Calculated properties

We ran detailed balance with unit sticking on RPBE//rev-vdW-DF2 on Al(CH$_{3}$)$_{2}$Cl* on Al-terminated D0₂₃ (tI16) ZrAl$_{3}$(110) (remark: the same calculation in rev-vdW-DF2 missed its lab check on binding energies; some starts fell apart, so it may be short-lived) and found that its lg(k$_{des}$/s⁻¹) at T = 200 °C is 12.1, its lg(k$_{des}$/s⁻¹) at T = 300 °C is 13.1 and its lg(k$_{des}$/s⁻¹) at T = 400 °C is 13.7.
When Al(N(CH3)2)2(Me-amd) adsorbed on Al/Ni-terminated NiAl(110) (Me-amd: N,N'-dimethylacetamidinate) is calculated with detailed balance with unit sticking on optB88-vdW//rev-vdW-DF2 (remark: the same calculation in rev-vdW-DF2 missed its lab check on binding energies), the lg(k$_{des}$/s⁻¹) at T = 200 °C is -1.6 and the lg(k$_{des}$/s⁻¹) at T = 300 °C is 2.8.